Simulation summary

Ge(111) with a single hydrogen atom chemisorbed on each first-layer germanium atom, etch step (*Ge)3Ge(OH) + HF(g) → (*Ge)2GeF(OH) + *GeH (HF breaking the Ge-Ge back bond), 1.25 nm² slab model by transition-state theory on rev-vdW-DF2//r2SCAN+rVV10 (remark: r2SCAN+rVV10 missed its lab check on barriers) => base-10 logarithm of the first-order rate constant in s⁻¹ for reaction of the adsorbed reactant at 25 °C -19.9, base-10 logarithm of the first-order rate constant in s⁻¹ for reaction of the adsorbed reactant at 250 °C -5.9, base-10 logarithm of the first-order rate constant in s⁻¹ for reaction of the adsorbed reactant at 600 °C 1.6
methylated amorphous SiO2 (a model of SiOCH), with 2.8 Si-CH3 and 1.4 OH per nm², reaction O-H* + HfCp(OMe)3 → O-Hf(C5H5)(OMe)2* + MeOH (HfCp(OMe)3 = (cyclopentadienyl)trimethoxohafnium), 1.45 nm² cell by optB88-vdW//r2SCAN+rVV10 (remark: r2SCAN+rVV10 missed its lab check on barriers; one patch of a glass that a learned potential made; the slab may have a lower form) => activation energy E_a referenced to the adsorbed state 0.23 eV, apparent barrier (transition state vs. separated reactants) -1.01 eV
freestanding HfO2 membrane with (111) faces and 8 cation layers, derived from the polar oIII polymorph (Pca2_1), polar axis along c, in-plane lattice parameters relaxed, areas refer to the as-cut cell, clean surfaces by r2SCAN+rVV10 (remark: not checked against measurements) => ECN of cation layer 7 from the P+ surface 6.7, ECN of cation layer 8 from the P+ surface 5.7
B3-type AlN with Yb at 25% cation-site occupancy, fully relaxed Al36Yb12N48 supercell, one special quasi-random structure by r2SCAN+rVV10 => mean Bader net atomic charge on aluminum 2.48 e, mean Bader net atomic charge on ytterbium 1.89 e, mean Bader net atomic charge on nitrogen -2.33 e
Ag [Fm-3m], Ru on Ag's site by PBEsol => solute local moment 0.0 μB, change in total magnetic moment due to the defect 0.0 μB
O interstitial defect in a low-density amorphous InGaZnO4 network (5.53 g cm⁻³), at a site where it rests at charge 0 as a peroxide ion, with O bonded to Zn at 1.89 Å, In at 2.10 Å, and O bonded to Ga at 1.88 Å, Zn at 2.13 Å by HSE06 (relaxed in HSE06) (remark: a learned potential made the glass; not checked against measurements, and a related check on crystals missed; one site in one model; includes a lasting rearrangement of the glass) => (0/1-) CTL below the CBM 0.55 eV, (1-/2-) CTL below the CBM 1.22 eV, (0/2-) CTL above the VBM 1.60 eV, acceptor ionization energy (0/1-) 1.93 eV, (1-/2-) CTL above the VBM 1.27 eV
ZnO (P63mc) with Ti on 6.25% of the Zn sites (2.6×10²¹ cm⁻³), periodic array of neutral dopants, at the undoped r2SCAN lattice, no spin-orbit coupling by HSE06 on r2SCAN geometries (remark: this method missed its lab check) => Fermi energy referenced to the VBM 4.112 eV, upward shift of the absorption onset energy 1.824 eV, electron optical mass 0.545 m_0, bare free-carrier plasmon energy 2.59 eV
elementary step Ta(NH2)Cl4* → Ta(NH2)Cl3* + Cl* on the N-terminated (10-11) surface of ε-phase TaN by harmonic transition-state theory on RPBE//rev-vdW-DF2 (remark: a bond is so stretched that an adsorbate may be little more than its pieces) => log10 of the forward rate constant in s⁻¹ at 200 °C 11.8, log10 of the forward rate constant in s⁻¹ at 300 °C 12.0, log10 of the forward rate constant in s⁻¹ at 400 °C 12.1
SiH3(NMe2) adsorbed on bare NiAl(110), not dissociated, surface concentration 1.08E14 cm-2 by vdW-DF2 (remark: the same calculation in r2SCAN+rVV10 missed its lab check) => E_ads (negative for stable adsorption) -0.27 eV
gaseous Te(OH)(OiPr), name: hydroxo(isopropoxo)tellurium by ωB97X-D3(BJ) => Hirshfeld partial charge on tellurium 0.30 e, net Hirshfeld charge of the hydroxide ligand -0.15 e, isopropoxide ligand charge (Hirshfeld) -0.15 e
tmeda adsorbed on Ni-terminated δ-Ni2Si(100) (axes b < a < c), tmeda: tetramethylethylenediamine by detailed balance with unit sticking on rev-vdW-DF2 (remark: this method missed its lab check on binding energies) => log10 of the desorption rate constant in s⁻¹ at 200 °C -5.6, log10 of the desorption rate constant in s⁻¹ at 300 °C -1.3, log10 of the desorption rate constant in s⁻¹ at 400 °C 1.7
oxygen vacancy with 2 neighboring O replaced by 2 N near the interface between amorphous SiO2 and amorphous InGaZnO4 (model 2), 1.2 Å into the a-InGaZnO4 from interface 1 by HSE06 (remark: one site in one model) => integrated spin density in charge state +1 1 μB, largest Hirshfeld atomic magnetic moment, on N, in charge state +1 0.81 μB
Nb in place of Ti at the head-to-tail 90° domain wall on (101) in tetragonal PbTiO3, charge +1, defect at (0.5, 0.5, 0.5) of the non-polar parent's cell, one defect per 89 Å² of wall by HSE06 on r2SCAN+rVV10 geometries (remark: not checked against measurements; the periodic cell distorts the wall's potential step; uncorrected for its images' field, which can attract the wall) => defect–wall interaction energy, with attraction counted as positive 0.066 eV, absolute value of the defect energy difference between the two domains 0.003 eV
W(110) (clean surface), bis(tert-butylimido)bis(dimethylamido)molybdenum adsorbed on a full inhibitor layer of bis(dimethylamino)dimethylsilane (bound by SiMe2(NMe2)2 → SiC4H12N* + C2H6N*; 1.3 per nm²), less one molecule per cell,, slab cell with a surface area of 1.48 nm² by transition-state theory on optB88-vdW//r2SCAN+rVV10 (remark: not checked against measurements; with estimated vibrations) => Arrhenius activation energy of molecular desorption at 250 °C 1.13 eV, log10 of the rate coefficient for molecular desorption in s⁻¹ at 150 °C 6.2, log10 of the rate coefficient for molecular desorption in s⁻¹ at 250 °C 8.8, log10 of the rate coefficient for molecular desorption in s⁻¹ at 350 °C 10.5
NH2/NH-terminated amorphous Si3N4 (4.3 NH2/nm², 4.3 NH/nm²), reaction Mo(cht)(CO)3 → Mo(cht)(CO)2* + CO (Mo(cht)(CO)3 = tricarbonyl(cycloheptatriene)molybdenum) at a full inhibitor layer of acetylacetone (enol) (bound by Hacac + NH2* → C5H7O2* + NH3; 3.4 per nm²), slab cell with a surface area of 1.16 nm² by optB88-vdW//r2SCAN+rVV10 (remark: not checked against measurements; from a constrained structure, not a true saddle; its edge-sharing tetrahedra may be unusually reactive; one patch of a glass that a learned potential made; the slab has a lower form) => apparent barrier (transition state vs. separated reactants) 5.53 eV, activation energy E_a referenced to the adsorbed state 6.34 eV, increase in TS energy caused by the inhibitor, relative to the uninhibited surface, each at its best site 5.07 eV
isolated neutral Cr–Ru diatomic system, lowest potential curve found, separated-atom asymptote set to zero by scalar-relativistic Hartree-Fock (remark: not checked against measurements) => interatomic potential energy U(r) at r = 1.2 Å 40.25 eV, interatomic potential energy U(r) at r = 1.3 Å 25.14 eV, interatomic potential energy U(r) at r = 1.4 Å 16.43 eV, interatomic potential energy U(r) at r = 1.5 Å 11.50 eV, interatomic potential energy U(r) at r = 1.6 Å 8.499 eV, interatomic potential energy U(r) at r = 1.8 Å 4.648 eV
a shorted capacitor of polar (Pca21) Hf0.5Zr0.5O2 (001) between W(110) electrodes, 8 cation planes thick, ordered alloy, at +1% biaxial strain, bcc W strained to fit the film, abrupt single-domain model, polarization counted from cubic fluorite by LDA on r2SCAN+rVV10 geometries (remark: the same calculation in HSE06 missed its lab check) => Schottky barrier for electrons Φ_Bn (P away from the contact) 1.29 eV, E_C − E_F at the interface that the polarisation points towards 1.55 eV, p-type Schottky barrier with polarisation pointing away from the interface 2.68 eV, hole Schottky barrier height with polarization pointing toward the interface 2.42 eV
amorphous In-Ga-Zn oxide (In:Ga:Zn = 2:3:1), O atom (bonded to 1 In, 1 Ga and 1 Zn; 3.46 Å from the defect) at interstitial H (charge -1; as a hydroxyl; nearest metals Zn at 2.5 Å, Ga at 2.6 Å, In at 2.8 Å, In at 2.9 Å and In at 3.0 Å) by r²SCAN (remark: not checked against measurements; a learned potential made the glass; metals trap two of the electrons, and in HSE06 such forms are almost never as stable as charge +1; includes a lasting rearrangement of the glass; without the cell's charged background, about 0.2 eV higher per unit of positive charge; with the core hole its sign may differ) => initial-state contribution to the O 1s binding energy shift from the average over O atoms in the defect-free film -0.21 eV, change in the atom's initial-state O 1s binding energy on introducing the defect -0.40 eV
gaseous SiH2(SiMe3)⁺, singlet, cation of: dihydrido(trimethylsilyl)silicon by ωB97X-D3(BJ) => net atomic charge on the central Si from Hirshfeld population analysis 0.61 e, Hirshfeld charge per terminal H on the central Si atom -0.01 e, Hirshfeld charge on the trimethylsilyl ligand 0.41 e
a free-standing (110) film of 10 cation layers cut from rock salt (Fm-3m) MgO, at +2% biaxial strain, bare by PBEsol on r2SCAN+rVV10 geometries (remark: not checked against measurements) => γ_surf (mean of both faces, relative to the equally strained crystal) 2.3 J/m², energy relative to the bulk rock salt (Fm-3m) phase without strain 379.3 meV per cation, energy of the equally strained crystal that it was cut from relative to the bulk rock salt (Fm-3m) phase without strain 7.1 meV per cation, unsigned vacuum potential jump ΔV_vac between opposite faces 0.00 eV
Ge dangling bond (backed by three Ge) with added H near the interface of nitrided GeO2 on Ge(001), 0.9 Å deep in Ge, measured from interface 1 by HSE06 (remark: one site in one model; a lower structure may be missing; not checked against measurements) => passivation energy E_pass vs. molecular H2 (E_F = E_v + E_g/2 of Ge, exothermic if negative) -0.44 eV
monoclinic zirconium dioxide [P21/c, No. 14], H interstitial defect paired with a Cl dopant on an O site, ground-state configuration in each charge state by r²SCAN (remark: not checked against measurements) => minimum principal component of the elastic dipole tensor for q = 0 (positive = expansive) 3.0 eV, intermediate eigenvalue of the elastic dipole tensor in charge state 0 (positive for lattice expansion) 6.8 eV, largest eigenvalue of the defect force-dipole tensor at charge 0 (positive when the defect expands the lattice) 17.7 eV
an extra Zr atom in amorphous WN, relaxed from the largest voids, mean over sites by r²SCAN (remark: this method missed its lab check; a learned potential made the glass; single hops understate the barrier to diffusion) => lowest single-hop migration barrier 1.57 eV, E_sol(TS) of the lowest-barrier hop, ref. bulk Zr -0.93 eV
added Zn atom in a-Si3N4, charge state +2, E_F at midgap, averaged over the lowest-energy site of each cell by PBEsol on r2SCAN geometries (remark: not checked against measurements; a learned potential made the glass; the guest binds to a flaw of the glass in some cells) => formation energy with μ_Zn = E(bulk Zn) 1.24 eV, solution energy relative to a free Zn atom -0.34 eV
reaction Rh(CH3C(O)CHC(CH2)O)(acac)2* → Rh(acac)2* + CH3C(O)CHC(CH2)O* on Rh(211), acac: acetylacetonate by RPBE//rev-vdW-DF2 => activation energy from the adsorbed reactant 0.36 eV
wurtzite-type AlN with scandium on 41.7% of the cation sites, filling adjoining basal planes sequentially, fully relaxed Al28Sc20N48 supercell by PBEsol => c-axis longitudinal speed of sound under open-circuit conditions 8.57 km s⁻¹
Cu [Fm-3m], under a constant hydrostatic tension of 2 GPa, in tension along [111], other stresses relaxed, stress and strain counted from the hydrostatic state by PBEsol (remark: past the first instability in r2SCAN) => tensile Cauchy stress σ at a strain of 27.5% 23.1 GPa
aqueous [Ta(HPO4)(OH)3(H2O)2], distorted octahedral, singlet, ligand bound by 1 phosphoryl O, protonated at phosphoryl O; ligand, in any protonation state: phosphate by ωB97M-V/SMD//B3LYP-D4 with no outer waters => q_IAO(Ta) 2.02 e, HPO4 ligand charge (IAO) -1.29 e, mean q_IAO per OH ligand -0.34 e, mean IAO charge of the aqua ligands 0.14 e, partial charge on the most positive H atom from intrinsic atomic orbital analysis 0.442 e
Cl2Ge3La3 [C2/m, No. 12], crystal structure from r²SCAN, cell edges b, c, a in order of increasing length by r2SCAN with spin–orbit coupling (remark: without dispersion, so weakly bound layers or chains may lie too far apart) => ρλ product (constant mean free path, from the direction-averaged conductivity) 52.6 ×10⁻¹⁶ Ω m²
gaseous Nb(NMe2)3⁻, quartet, anion of: tris(dimethylamido)niobium by ωB97X-D3(BJ) (remark: a ground state's spin is unsure) => zero-point energy 6.545 eV
YAl3N4 [Cm], Fe on Y's site, an ordered alloy by r2SCAN with HSE06 band edges (remark: this method missed its lab check on levels) => ZPL position for electron capture by a center of charge +1 2.59 eV, relaxation energy for electron capture in charge state +1 0.62 eV, mean phonon energy E_ph for capture of an electron by the +1 charge state 86 meV, lower bound on the HR factor for electron capture at charge +1 7.3, classical ΔE_b for nonradiative electron capture at charge +1 1.56 eV, emission linewidth at 300 K for electron capture by the +1 charge state 0.56 eV
gaseous AlCl2Br, name: bromodichloroaluminium by B2GP-PLYP-D3(BJ)//ωB97X-D3(BJ) (remark: not checked against measurements) => EA_vert 0.15 eV, adiabatic EA 1.38 eV, anion vertical detachment energy 2.61 eV